In0.5625Ga0.4375As/In0.875Al0.125As on In0.625Al0.375As(001) was studied in HSE06 + SOC, where its electron barrier from the first layer into the second equals 0.0410 eV, its hole barrier from the first layer into the second equals 0.0112 eV, its theoretical first layer's gap equals 0.540 eV and its theoretical second layer's gap equals 0.592 eV.
Ba3Hf2O7 (I4/mmm) was studied in DFT (r2SCAN), where its shear modulus equals 75 GPa and its Young's modulus equals 189 GPa.
Within r2SCAN+rVV10 with HSE06 band edges, the AlAs(110)/AuBr(001) heterojunction is found to have a valence offset (film less substrate) of -0.0224 eV and a conduction offset (film less substrate) of -0.546 eV.
the GaSb/In0.625Al0.1875Ga0.1875As0.125Sb0.875 heterojunction (substrate: GaSb(001)) was studied in HSE06 + SOC, where its electron barrier from the first layer into the second equals -0.110 eV, its hole barrier from the first layer into the second equals -0.0449 eV, its theoretical first layer's gap equals 0.589 eV and its theoretical second layer's gap equals 0.434 eV.